amorphous In-Ga-Zn oxide (In:Ga:Zn = 3:1:1), O atom (bonded to 3 In and 1 Ga; to 2 In and 1 Ga without the defect; 3.06 Å from the defect) at an O vacancy (charge 0; the missing O was bonded to 2 In, 1 Ga and 1 Zn; nearest metals Ga at 1.4 Å, In at 2.0 Å, In at 2.2 Å, Zn at 2.6 Å and Ga at 3.2 Å) | HSE06 on r2SCAN geometries (remark: such values missed their lab check; a learned potential made the glass; it may ionize in a larger cell) | ¹⁷O quadrupole coupling constant (C_Q) 3.43 MHz
non-crystalline In-Zn oxide of metal composition In:Zn = 1:5, O atom (bonded to 2 In and 2 Zn; 3.11 Å from the defect) at an O vacancy with one H 2.6 Å away (charge +1; as H on metal; the missing O was bonded to 1 In and 3 Zn; the metals nearest to the vacant site are Zn at 2.4 Å, Zn at 2.6 Å, Zn at 2.7 Å, In at 2.9 Å and Zn at 3.1 Å) | DFT (r2SCAN) (remark: such values missed their lab check; a learned potential made the glass; includes a lasting rearrangement of the glass) | ¹⁷O quadrupole coupling constant (C_Q) 2.31 MHz | quadrupole asymmetry parameter η 0.47
a-InGaZnO (In:Ga:Zn = 2:1:2), O atom (neighbours Ga at 1.92 Å (which has 5 O), Zn at 2.03 Å (4 O), In at 2.19 Å (4 O), In at 2.27 Å (6 O); 2.66 Å from the defect) at an O vacancy holding two H (charge 0; as two H on metals; the missing O was bonded to 1 In, 1 Ga and 1 Zn; nearest metals Ga at 1.7 Å, Zn at 2.1 Å, In at 2.2 Å, Zn at 3.4 Å and Ga at 3.5 Å) | HSE06 on r2SCAN geometries (remark: such values missed their lab check; a learned potential made the glass) | ¹⁷O quadrupole coupling constant (C_Q) 2.25 MHz | quadrupole asymmetry parameter η 0.86
amorphous In-Ga-Zn oxide (In:Ga:Zn = 2:3:1), O atom (bonded to 3 In and 1 Zn; 2.74 Å from the defect) at an O vacancy (charge 0; the missing O was bonded to 2 In, 1 Ga and 1 Zn; nearest metals Zn at 1.6 Å, Ga at 1.7 Å, In at 2.4 Å, In at 2.6 Å and In at 3.5 Å) | HSE06 on r2SCAN geometries (remark: such values missed their lab check; a learned potential made the glass) | ¹⁷O quadrupole coupling constant (C_Q) -4.87 MHz
a-InGaZnO (In:Ga:Zn = 1:1:2), O atom (bonded to 1 Ga and 2 Zn; 3.71 Å from the defect) at an O vacancy with one H 4.3 Å away (charge -1; as H on metal; the missing O was bonded to 2 In and 2 Zn; the metals nearest to the vacant site are In at 1.7 Å, Zn at 1.9 Å, Zn at 2.0 Å, Zn at 2.6 Å and Zn at 3.3 Å) | DFT (r2SCAN) (remark: such values missed their lab check; a learned potential made the glass; it may ionize in a larger cell; metals trap two of the electrons, and in HSE06 such forms are almost never as stable as charge +1; includes a lasting rearrangement of the glass) | ¹⁷O quadrupole coupling constant (C_Q) 4.28 MHz | quadrupole asymmetry parameter η 0.71
a-InGaZnO (In:Ga:Zn = 10:1:1), O atom (bonded to 2 In and 1 Zn at 1.90 to 2.12 Å), defect-free, quenched sample 7 | LAK on r2SCAN geometries (remark: such values missed their lab check; a learned potential made the glass) | ¹⁷O quadrupole coupling constant (C_Q) 3.73 MHz
a-InGaZnO (In:Ga:Zn = 3:2:1), O atom (bonded to 1 In and 2 Ga; to 2 In and 2 Ga without the defect; 2.35 Å from the defect) at an O vacancy (charge +2; the missing O was bonded to 1 In, 1 Ga and 1 Zn; nearest metals Ga at 2.1 Å, Zn at 2.1 Å, In at 2.2 Å, Ga at 3.1 Å and Ga at 3.3 Å) | HSE06 on r2SCAN geometries (remark: such values missed their lab check; a learned potential made the glass) | ¹⁷O quadrupole coupling constant (C_Q) 4.06 MHz
non-crystalline In-Zn oxide of metal composition In:Zn = 5:1, O atom (bonded to 3 In and 1 Zn; 2.86 Å from the defect) at interstitial H (charge -1; as H on metal; nearest metals Zn at 1.7 Å, In at 1.9 Å, In at 2.3 Å, In at 3.1 Å and In at 3.4 Å) | DFT (r2SCAN) (remark: such values missed their lab check; a learned potential made the glass; usually not the lowest form at this charge) | ¹⁷O quadrupole coupling constant (C_Q) 1.36 MHz | quadrupole asymmetry parameter η 0.33
amorphous Ga2O3, O atom (bonded to 3 Ga; 2.54 Å from the defect) at an O vacancy (charge +2; the missing O was bonded to 4 Ga; nearest metals Ga at 2.0 Å, Ga at 2.1 Å, Ga at 2.5 Å, Ga at 2.7 Å and Ga at 3.1 Å) | HSE06 on r2SCAN geometries (remark: such values missed their lab check; a learned potential made the glass) | ¹⁷O quadrupole coupling constant (C_Q) 6.41 MHz
a-InGaZnO (In:Ga:Zn = 1:1:4), O atom (neighbours Zn at 1.94 Å (which has 4 O), Zn at 2.02 Å (4 O), Zn at 2.13 Å (3 O), In at 2.15 Å (5 O); 2.59 Å from the defect) at an O vacancy (charge 0; the missing O was bonded to 1 In and 3 Zn; nearest metals Zn at 1.5 Å, Zn at 1.6 Å, Zn at 1.6 Å, In at 2.4 Å and Zn at 3.6 Å) | DFT (r2SCAN) (remark: such values missed their lab check; a learned potential made the glass; the sign means little, as η is near 1) | ¹⁷O quadrupole coupling constant (C_Q) -2.32 MHz | quadrupole asymmetry parameter η 0.76
non-crystalline Ga-Zn oxide of metal composition Ga:Zn = 1:2, O atom (bonded to 2 Ga and 2 Zn; 3.10 Å from the defect) at interstitial H (charge -1; as a hydroxyl; nearest metals Zn at 2.5 Å, Zn at 2.6 Å, Ga at 2.7 Å, Zn at 2.7 Å and Ga at 2.7 Å) | HSE06 on r2SCAN geometries (remark: such values missed their lab check; a learned potential made the glass; metals trap two of the electrons, and in HSE06 such forms are almost never as stable as charge +1; includes a lasting rearrangement of the glass) | ¹⁷O quadrupole coupling constant (C_Q) 4.21 MHz
low-density a-InGaZnO$_4$ model with ρ = 5.24 g·cm⁻³, O atom (bonded to 2 In and 1 Ga; 2.89 Å from the defect) at an O vacancy (charge +2; the missing O was bonded to 1 In and 2 Ga; nearest metals Ga at 2.0 Å, In at 2.6 Å, Zn at 2.8 Å, Ga at 2.8 Å and Ga at 3.2 Å) | LAK on r2SCAN geometries (remark: such values missed their lab check; a learned potential made the glass; includes a lasting rearrangement of the glass) | ¹⁷O quadrupole coupling constant (C_Q) 4.86 MHz
non-crystalline In-Ga oxide of metal composition In:Ga = 1:5, O atom (bonded to 2 In and 1 Ga; 3.06 Å from the defect) at an O vacancy (charge +2; the missing O was bonded to 3 Ga; nearest metals Ga at 1.9 Å, Ga at 1.9 Å, Ga at 2.0 Å, Ga at 3.5 Å and Ga at 3.6 Å) | DFT (r2SCAN) (remark: such values missed their lab check; a learned potential made the glass) | ¹⁷O quadrupole coupling constant (C_Q) 5.57 MHz | quadrupole asymmetry parameter η 0.62
non-crystalline Ga-Zn oxide of metal composition Ga:Zn = 1:1, O atom (bonded to 2 Ga and 2 Zn; 2.76 Å from the defect) at an O vacancy (charge +2; the missing O was bonded to 2 Ga and 1 Zn; nearest metals Ga at 1.7 Å, Ga at 2.0 Å, Zn at 2.3 Å, Ga at 2.6 Å and Ga at 2.7 Å) | LAK on r2SCAN geometries (remark: such values missed their lab check; a learned potential made the glass) | ¹⁷O quadrupole coupling constant (C_Q) 2.08 MHz
non-crystalline Ga-Zn oxide of metal composition Ga:Zn = 2:1, O atom (bonded to 2 Ga and 1 Zn at 1.82 to 1.98 Å), defect-free, quenched sample 6 | r2SCAN with semicore states (remark: such values missed their lab check; a learned potential made the glass) | ¹⁷O quadrupole coupling constant (C_Q) 5.73 MHz
a-InGaZnO (In:Ga:Zn = 2:1:1), O atom (bonded to 4 In; 3.22 Å from the defect) at an O vacancy with one H 2.6 Å away (charge -1; as H on metal; the missing O was bonded to 1 In, 1 Ga and 2 Zn; the metals nearest to the vacant site are Ga at 1.6 Å, In at 1.7 Å, Zn at 2.2 Å, Zn at 2.3 Å and Zn at 3.6 Å) | HSE06 on r2SCAN geometries (remark: such values missed their lab check; a learned potential made the glass; metals trap two of the electrons, and in HSE06 such forms are almost never as stable as charge +1) | ¹⁷O quadrupole coupling constant (C_Q) 2.13 MHz
a-InGaZnO (In:Ga:Zn = 1:4:1), O atom (bonded to 1 In, 1 Ga and 1 Zn; 2.64 Å from the defect) at interstitial H (charge -1; as H on metal; nearest metals Ga at 1.6 Å, Ga at 1.8 Å, Zn at 2.8 Å, Ga at 3.1 Å and In at 3.2 Å) | DFT (r2SCAN) (remark: such values missed their lab check; a learned potential made the glass; usually not the lowest form at this charge; the sign means little, as η is near 1) | ¹⁷O quadrupole coupling constant (C_Q) 5.14 MHz | quadrupole asymmetry parameter η 0.90
non-crystalline In-Ga oxide of metal composition In:Ga = 1:1, O atom (bonded to 3 In at 2.10 to 2.12 Å), defect-free, quenched sample 5 | LAK on r2SCAN geometries (remark: such values missed their lab check; a learned potential made the glass) | ¹⁷O quadrupole coupling constant (C_Q) 4.38 MHz
non-crystalline Ga-Zn oxide of metal composition Ga:Zn = 5:1, O atom (bonded to 2 Ga and 1 Zn at 1.81 to 1.98 Å), defect-free, quenched sample 6 | LAK on r2SCAN geometries (remark: such values missed their lab check; a learned potential made the glass) | ¹⁷O quadrupole coupling constant (C_Q) 4.45 MHz
non-crystalline In-Zn oxide of metal composition In:Zn = 1:2, O atom (bonded to 2 In and 2 Zn at 1.87 to 2.17 Å), defect-free, quenched sample 4 | LAK on r2SCAN geometries (remark: such values missed their lab check; a learned potential made the glass) | ¹⁷O quadrupole coupling constant (C_Q) 1.01 MHz
amorphous In-Ga-Zn oxide (In:Ga:Zn = 5:1:6), O atom (bonded to 2 In and 2 Zn; 2.84 Å from the defect) at an O vacancy holding one H (charge -1; as H on metal; the missing O was bonded to 2 In and 2 Zn; nearest metals Zn at 2.0 Å, In at 2.0 Å, Zn at 2.2 Å, In at 2.4 Å and Zn at 3.1 Å) | HSE06 on r2SCAN geometries (remark: such values missed their lab check; a learned potential made the glass; it may ionize in a larger cell; metals trap two of the electrons, and in HSE06 such forms are almost never as stable as charge +1) | ¹⁷O quadrupole coupling constant (C_Q) -1.64 MHz
a-InGaZnO (In:Ga:Zn = 2:1:3), O atom (bonded to 1 In and 3 Zn at 1.93 to 2.23 Å), defect-free, quenched sample 6 | LAK on r2SCAN geometries (remark: such values missed their lab check; a learned potential made the glass) | ¹⁷O quadrupole coupling constant (C_Q) -2.64 MHz
non-crystalline In-Zn oxide of metal composition In:Zn = 1:3, O atom (bonded to 3 In at 2.08 to 2.13 Å), defect-free, quenched sample 5 | LAK on r2SCAN geometries (remark: such values missed their lab check; a learned potential made the glass) | ¹⁷O quadrupole coupling constant (C_Q) 3.95 MHz
non-crystalline In-Ga oxide of metal composition In:Ga = 3:1, O atom (bonded to 2 In and 1 Ga; 3.06 Å from the defect) at interstitial H (charge +1; as a hydroxyl; nearest metals Ga at 2.2 Å, In at 2.6 Å, In at 3.0 Å, Ga at 3.1 Å and In at 3.2 Å) | HSE06 on r2SCAN geometries (remark: such values missed their lab check; a learned potential made the glass) | ¹⁷O quadrupole coupling constant (C_Q) 5.62 MHz
amorphous In-Ga-Zn oxide (In:Ga:Zn = 1:3:6), O atom (bonded to 2 Ga and 1 Zn; 2.65 Å from the defect) at an O vacancy with one H 3.7 Å away (charge -1; as H on metal; the missing O was bonded to 1 Ga and 3 Zn; the metals nearest to the vacant site are Ga at 1.3 Å, Ga at 1.7 Å, Zn at 2.3 Å, Zn at 3.3 Å and Zn at 3.4 Å) | LAK on r2SCAN geometries (remark: such values missed their lab check; a learned potential made the glass; metals trap two of the electrons, and in HSE06 such forms are almost never as stable as charge +1) | ¹⁷O quadrupole coupling constant (C_Q) 3.90 MHz
a-InGaZnO (In:Ga:Zn = 4:1:1), O atom (bonded to 2 In and 2 Ga; 3.96 Å from the defect) at an O vacancy holding two H (charge 0; as two H on metals; the missing O was bonded to 3 In and 1 Zn; nearest metals In at 2.2 Å, Zn at 2.2 Å, In at 2.3 Å, In at 2.5 Å and Ga at 3.2 Å) | LAK on r2SCAN geometries (remark: such values missed their lab check; a learned potential made the glass; the sign means little, as η is near 1) | ¹⁷O quadrupole coupling constant (C_Q) -3.46 MHz
a-InGaZnO (In:Ga:Zn = 1:3:2), O atom (bonded to 1 In, 1 Ga and 1 Zn; 3.18 Å from the defect) at an O vacancy (charge 0; the missing O was bonded to 1 In, 2 Ga and 1 Zn; nearest metals In at 1.6 Å, Ga at 2.0 Å, Zn at 2.1 Å, Ga at 2.2 Å and Zn at 3.6 Å) | HSE06 on r2SCAN geometries (remark: such values missed their lab check; a learned potential made the glass) | ¹⁷O quadrupole coupling constant (C_Q) 4.83 MHz
non-crystalline In-Zn oxide of metal composition In:Zn = 1:1, O atom (bonded to 1 In and 3 Zn at 1.91 to 2.21 Å), defect-free, quenched sample 5 | LAK on r2SCAN geometries (remark: such values missed their lab check; a learned potential made the glass) | ¹⁷O quadrupole coupling constant (C_Q) 1.95 MHz
In$_2$O$_3$ in the amorphous state, O atom (bonded to 4 In; 3.43 Å from the defect) at an O vacancy holding one H (charge +1; as H on metal; the missing O was bonded to 4 In; nearest metals In at 2.1 Å, In at 2.1 Å, In at 2.4 Å, In at 2.5 Å and In at 3.5 Å) | DFT (r2SCAN) (remark: such values missed their lab check; a learned potential made the glass) | ¹⁷O quadrupole coupling constant (C_Q) 1.21 MHz | quadrupole asymmetry parameter η 0.80
non-crystalline Ga-Zn oxide of metal composition Ga:Zn = 1:5, O atom (bonded to 4 Zn; 3.78 Å from the defect) at interstitial H (charge +1; as a hydroxyl; nearest metals Zn at 2.3 Å, Zn at 2.4 Å, Zn at 2.4 Å, Ga at 2.6 Å and Zn at 3.1 Å) | DFT (r2SCAN) (remark: such values missed their lab check; a learned potential made the glass; includes a lasting rearrangement of the glass) | ¹⁷O quadrupole coupling constant (C_Q) -1.45 MHz | quadrupole asymmetry parameter η 0.71
a-InGaZnO (In:Ga:Zn = 1:2:1), O atom (bonded to 2 In and 2 Zn; 2.82 Å from the defect) at an O vacancy (charge +2; the missing O was bonded to 1 In and 2 Ga; nearest metals In at 2.4 Å, Ga at 2.4 Å, Zn at 2.7 Å, Zn at 2.8 Å and Zn at 3.0 Å) | LAK on r2SCAN geometries (remark: such values missed their lab check; a learned potential made the glass) | ¹⁷O quadrupole coupling constant (C_Q) 2.06 MHz
non-crystalline In-Ga oxide of metal composition In:Ga = 2:1, O atom (bonded to 2 In and 1 Ga at 1.83 to 2.20 Å), defect-free, quenched sample 7 | r2SCAN with semicore states (remark: such values missed their lab check; a learned potential made the glass) | ¹⁷O quadrupole coupling constant (C_Q) 4.70 MHz